## ordered Ru₃Al₂Si₀.₅Ge₀.₅ (C2/m, monoclinic), +1% axial strain in the [100] direction
TM results
optical reflectance for 589 nm light: 29.49 %
refractive index at a wavelength of 589 nm: 2.742
extinction coefficient κ (λ = 589 nm): 1.246
refractive index at a wavelength of 193 nm: 2.843
extinction coefficient κ (λ = 193 nm): 1.530

## AlAgS₂ (Amm2, orthorhombic)
DFT-PBEsol results
optical reflectance for 589 nm light: 23.63 %
refractive index at a wavelength of 589 nm: 2.866
extinction coefficient κ (λ = 589 nm): 0.253
refractive index at a wavelength of 193 nm: 2.377
extinction coefficient κ (λ = 193 nm): 1.959
experimental value: AlAgS2 (chalcopyrite, I-42d): refractive index 2.3

## Zn₁₇Y₂ (R3̄m, rhombohedral)
optB86b-vdW results
optical reflectance for 589 nm light: 66.14 %
refractive index at a wavelength of 589 nm: 4.247
extinction coefficient κ (λ = 589 nm): 4.758
refractive index at a wavelength of 193 nm: 0.398
extinction coefficient κ (λ = 193 nm): 2.046

## NbV2C (Cmcm)
SCAN results
optical reflectance for 589 nm light: 53.88 %
refractive index at a wavelength of 589 nm: 4.029
extinction coefficient κ (λ = 589 nm): 3.107
refractive index at a wavelength of 193 nm: 1.628
extinction coefficient κ (λ = 193 nm): 2.588

## Sn₃HfO₈ (P422, tetragonal)
HSE06+BSE results
optical reflectance for 589 nm light: 14.93 %
refractive index at a wavelength of 589 nm: 2.259

## Ti₂WO₆ (P3̄1m, trigonal)
DFT-PBEsol results
optical reflectance for 589 nm light: 4.958 %
refractive index at a wavelength of 589 nm: 1.336
extinction coefficient κ (λ = 589 nm): 0.407
refractive index at a wavelength of 193 nm: 1.720
extinction coefficient κ (λ = 193 nm): 0.978

## HfTa2Pt2S10 (C2/m), at 4.5 GPa
DFT (r2SCAN) results
optical reflectance for 589 nm light: 39.48 %
refractive index at a wavelength of 589 nm: 3.389
extinction coefficient κ (λ = 589 nm): 1.771
refractive index at a wavelength of 193 nm: 2.103
extinction coefficient κ (λ = 193 nm): 1.681

## Ag₂PdY₃ (P4/mmm, tetragonal), lattice parameters set to Y₃PdZn₂ values
DFT-PBEsol results
optical reflectance for 589 nm light: 51.67 %
refractive index at a wavelength of 589 nm: 1.506
extinction coefficient κ (λ = 589 nm): 2.487
refractive index at a wavelength of 193 nm: 1.472
extinction coefficient κ (λ = 193 nm): 2.105